DFT results

With r2SCAN meta-GGA, we obtain for rhombohedral ScAl3N4 in #160 (+1.5% biaxial strain in the (0001) plane, other dimensions held) (remark: without LO-TO splitting) a highest phonon wavenumber at q = 0 (without LO–TO splitting) of 811 cm^-1. Calculations on trigonal BaAlSnH in #156 with DFT-LDA (remark: without LO-TO splitting) yield a highest phonon wavenumber at q = 0 (without LO–TO splitting) of 1280 cm^-1. Calculations on monoclinic Mg3Zn2O5 in #12 (-0.75% biaxial strain in the (010) plane) with rigid-ion Morse (force field) (remark: without LO-TO splitting) yield a highest phonon wavenumber at q = 0 (without LO–TO splitting) of 676 cm^-1. Calculations on hexagonal Ru2Pt in #187 with HSEsol (remark: without LO-TO splitting) yield a highest phonon wavenumber at q = 0 (without LO–TO splitting) of 295 cm^-1.